HSE06 gives rhombohedral ordered AlP0.4As0.2Sb0.4 in R3m a calculated energy band gap of 0.94 eV.
SevenNet-0+D3(BJ) (machine-learned potential) gives monoclinic Bi3SbS3Te3 in Pm (-0.8% uniaxial strain along [010]) an average volume per atom of 28.9 Å3/atom.
HSE06 gives tetragonal Ru2Ga3 in I4/mmm an enthalpy of formation of -0.48 eV per atom.
r²SCAN predicts that rhombohedral ordered Cu3Se0.5S1.5 in R3 has an average volume per atom of 15.5 Å3/atom.